Simulation summary

Ba₃Zn₂Ge₄, (110) surface slab, about 8 Å thick (on the ordered crystal's own axes) by HSE → calculated band gap 0.00 eV
ZnSe (space group Pmmn), (010) surface, 18.4 Å film by HSE → calculated band gap 2.52 eV [expt.: bulk ZnSe (zincblende, F-43m): band gap 2.67 eV]
Sc2Mn3ZnCd3 (space group Cm) by HSE → calculated band gap 0.00 eV
ZnSb₂ (space group #96), (0 0 1) facet, 10.5 Å film by HSE → calculated band gap 1.35 eV
LaCu₂Zn₄ (space group #139) by HSE → calculated band gap 0.00 eV
Hf2TiIrO8, (010) film, about 10 Å thick ({110} on the underlying tetragonal axes) by TM → calculated band gap 0.00 eV
KZnP (space group P63/mmc), (11-20) surface, 4.0 Å film by GAM → calculated band gap 1.14 eV
VWMoGe₆ (space group #42) by GGA-PBEsol → calculated band gap 0.00 eV